Simulation summary

## Ru(0001)-(2×2) with 0.25 ML of O in hcp sites, Cl atom (bonded to 3 Ru of the surface; one of 2 alike) of reacted Cl2 (split into 2 × Cl (on Ru)), adsorption density 0.99 nm⁻²
r2SCAN ΔSCF on r2SCAN+rVV10 geometries results
remark: not checked against measurements; other products may be lower
ΔE_B(Cl 2p3/2) vs. Cl bonded to Cl in Cl₂(g), Φ of the adsorbate-free surface added: -4.21 eV
initial-state contribution to the Cl 2p3/2 core-level shift relative to Cl bonded to Cl in gas-phase Cl₂ (work function of the adsorbate-free surface added): -0.29 eV
final-state part of ΔBE(Cl 2p3/2) vs. Cl bonded to Cl in Cl₂(g) (work function Φ of the adsorbate-free surface added): -3.92 eV